Simulation summary

Crystal & Space group & Method & Result \\
\hline
Si2As2O7 & P-1 & r²SCAN+rVV10 shifted to the HSE06 gap & refractive index at 589 nm for light polarized at 34° to b 1.68; refractive index (589 nm, 21° from c) 1.73; 589 nm refractive index along an indicatrix axis inclined at 32° to a 1.75 \\
AgAlGeTe$_4$ & No. 82 & r²SCAN+rVV10 shifted to the HSE06 gap & n$_o$(589 nm) 4.24; refractive index for 589 nm light polarised parallel to the c-axis 4.28 \\
InGaTeO$_6$ & No. 163 & r²SCAN shifted to the HSE06 gap & n$_o$(589 nm) 1.98; refractive index for 589 nm light polarised parallel to the c-axis 1.93 \\
TlBaPS4 & P21/m & r²SCAN+rVV10 shifted to the HSE06 gap & RI at 589 nm (almost normal to the bc plane) 2.35; n (E ∥ b, λ = 589 nm) 2.40; refractive index (589 nm, 8° from c) 2.41 \\
NaAs & No. 14 & r²SCAN shifted to the HSE06 gap & refractive index (589 nm, 18° from c) 3.37; 589 nm refractive index along an indicatrix axis inclined at 45° to a 3.47; n (E ∥ b, λ = 589 nm) 3.84 \\
Na$_2$Ti$_9$O$_{19}$ & No. 12 & r²SCAN shifted to the HSE06 gap & RI at 589 nm (almost normal to the bc plane) 2.23; n (E ∥ b, λ = 589 nm) 2.28; refractive index (589 nm, 6° from c) 2.30 \\
Tl$_3$AsS$_3$ & No. 160 & r²SCAN+rVV10 shifted to the HSE06 gap & n$_o$(589 nm) 3.43; refractive index for 589 nm light polarised parallel to the c-axis 3.34 \\
Na$_5$TcO$_4$F$_2$ & No. 38 & r²SCAN shifted to the HSE06 gap & n (E ∥ a, λ = 589 nm) 1.66; n (E ∥ b, λ = 589 nm) 1.69; refractive index for 589 nm light polarised parallel to the c-axis 1.74 \\
BaTeO3 & P21/c & r²SCAN+rVV10 shifted to the HSE06 gap & 589 nm refractive index along an indicatrix axis inclined at 18° to a 1.97; n (E ∥ b, λ = 589 nm) 2.01; refractive index (589 nm, 22° from c) 2.05 \\
TmBi2O4Br & P4/mmm & r²SCAN shifted to the HSE06 gap & n$_o$(589 nm) 2.39; refractive index for 589 nm light polarised parallel to the c-axis 2.31 \\
KTlUO$_4$ & No. 107 & r²SCAN shifted to the HSE06 gap + SOC & n$_o$(589 nm) 2.07; refractive index for 589 nm light polarised parallel to the c-axis 2.10 \\
Ba$_5$Y$_8$Zn$_4$O$_{21}$ & No. 87 & r²SCAN shifted to the HSE06 gap & n$_o$(589 nm) 2.01; refractive index for 589 nm light polarised parallel to the c-axis 2.00 \\
Ba$_2$LaOsO$_6$ & No. 12 & r²SCAN shifted to the HSE06 gap & 589 nm refractive index along an indicatrix axis inclined at 23° to a 2.28; refractive index (589 nm, 45° from c) 2.29; refractive index at 589 nm for light polarized at 41° to b 2.37 \\
BaSeO4 & P21/c & r²SCAN shifted to the HSE06 gap & n (E ∥ b, λ = 589 nm) 1.71; refractive index at 589 nm normal to the ab plane 1.72; n (E ∥ a, λ = 589 nm) 1.74 \\
K$_4$Sm$_3$NpS$_8$ & No. 166 & r²SCAN+rVV10 shifted to the HSE06 gap & n$_o$(589 nm) 2.56; refractive index for 589 nm light polarised parallel to the c-axis 2.15 \\
C$_{26}$H$_{30}$Co$_2$N$_{16}$O$_6$ & No. 2 & r²SCAN+rVV10 shifted to the HSE06 gap & refractive index (589 nm, 47° from c) 1.84; 589 nm refractive index along an indicatrix axis inclined at 20° to a 1.89; refractive index at 589 nm for light polarized at 16° to b 2.41 \\
Ba$_{3}$DyO$_{9}$Ru$_{2}$ & #194 & r²SCAN shifted to the HSE06 gap & n$_o$(589 nm) 2.02; refractive index for 589 nm light polarised parallel to the c-axis 2.78 \\
La$_3$NSe$_3$ & No. 14 & r²SCAN+rVV10 shifted to the HSE06 gap & n (E ∥ b, λ = 589 nm) 2.81; refractive index (589 nm, 21° from c) 2.83; 589 nm refractive index along an indicatrix axis inclined at 16° to a 2.87 \\
Cr3Sb(PO4)6 & P1 & r²SCAN+U shifted to the HSE06 gap & refractive index at 589 nm for light polarized at 31° to b 1.34; 589 nm refractive index along an indicatrix axis inclined at 24° to a 1.67; refractive index (589 nm, 23° from c) 2.15 \\
Sr2MgPuO6 & P21/c & r²SCAN shifted to the HSE06 gap + SOC & n (E ∥ b, λ = 589 nm) 1.98; refractive index (589 nm, 12° from c) 1.98; 589 nm refractive index along an indicatrix axis inclined at 23° to a 1.99 \\
GeS$_{5}$Sr$_{2}$Zr & #36 & r²SCAN shifted to the HSE06 gap & n (E ∥ a, λ = 589 nm) 3.15; n (E ∥ b, λ = 589 nm) 3.68; refractive index for 589 nm light polarised parallel to the c-axis 3.06 \\
Rb$_2$Na$_3$ReO$_6$ & No. 12 & r²SCAN shifted to the HSE06 gap & n (E ∥ b, λ = 589 nm) 2.02; 589 nm refractive index along an indicatrix axis inclined at 49° to a 2.04; refractive index (589 nm, 24° from c) 2.07 \\
Ra$_2$NCl & No. 166 & r²SCAN+rVV10 shifted to the HSE06 gap & n$_o$(589 nm) 2.39; refractive index for 589 nm light polarised parallel to the c-axis 2.34 \\
Tl2CeBr6 & R-3 & r²SCAN+rVV10 shifted to the HSE06 gap & n$_o$(589 nm) 2.31; refractive index for 589 nm light polarised parallel to the c-axis 2.22 \\